DFT results

1. orthorhombic ZrAu2Al (Immm): DFT (PBEsol) average volume per atom 17.7 Å3/atom
2. monoclinic Ga2Al2P3Sb (C2): r2SCAN+D3(BJ) (remark: doubtful) conduction-band effective mass 0.30 m₀
3. Eu4SSe2Te (Cmmm): HSE06 hybrid DFT highest spin moment of any atom 6.949 μ_B
4. trigonal RbNaAg2Se2 (P-3m1): PET-OMAD-S (machine-learned potential) heat of formation -0.61 eV/atom